| crystal | symmetry | functional | spontaneous magnetization [T] | P(EF) [%] |
|---|---|---|---|---|
| BiMgMn2O6 | R3 | r²SCAN+U | 0.75 | 100 |
| TaFe4B2 | Cmmm | r²SCAN | 1.48 | 17 |